First-principles data

NaAgGaBO4 (I-4) was studied in HSE03, where its mean electron mass equals 0.38 electron masses.
A (001)-oriented surface of Sr2SiF8 (C2/m) (film 13.1 angstroms in thickness) was studied in WC, where its electron affinity equals 0.66 eV.
H_i^{×} in Ba3AlSn2O9 (P-3m1) (supercell size: 30 atoms, reference: pure elements) was studied in r2SCAN meta-GGA, where its defect formation energy equals -1.70 eV.
Within DFT (PBEsol), Ta3NbNi2Si4 (Cm) is found to have an energy of formation of -0.74 eV per atom.
A (001)-oriented surface of LaNiGe2 (Pnma) (film 15.7 angstroms in thickness) was studied in vdW-DF2, where its density of states within about 0.2 eV of the Fermi level equals 0.567 states/eV per atom.
Within DFT-LDA, B_Be in Be2Ge2P3As (C2) (substituted fraction x = 1/8) is found to have a calculated widest gap near the Fermi level of 0.381 eV and a calculated gap between filled and empty levels of 0.000 eV.
Within DFT (PBEsol), the (110) surface of ScZrRuFe (F-43m) (4.5 Å film) is found to have a net moment of 0.45 μB per atom.
Within DFT (PBEsol), V_S^{×} (site 1 of 3) in a sheet of Nb2RhS6 (supercell size: 45 atoms, reference: pure elements) is found to have a defect formation energy of 2.16 eV.